1. clean AlN (101̄0), neutral B atom on Al's site, 1.23 nm² surface cell: rev-vdW-DF2//r²SCAN+rVV10 (remark: r2SCAN+rVV10 missed its lab check) E_seg (layer 6 → top layer), negative if favorable -2.11 eV, segregation energy from the sixth atomic layer to the second atomic layer, negative if favourable -0.53 eV, 6th-to-3rd-layer segregation energy, negative when segregation is favoured -0.11 eV, segregation energy from the sixth to the fourth atomic layer, negative if favourable -0.11 eV
2. clean InP (110), neutral Sb atom on P's site, 1.47 nm² surface cell: RPBE//r²SCAN+rVV10 (remark: r2SCAN+rVV10 missed its lab check) E_seg (layer 6 → top layer), negative if favorable -0.73 eV, segregation energy from the sixth atomic layer to the second atomic layer, negative if favourable -0.10 eV, 6th-to-3rd-layer segregation energy, negative when segregation is favoured -0.13 eV, segregation energy from the sixth to the fourth atomic layer, negative if favourable -0.01 eV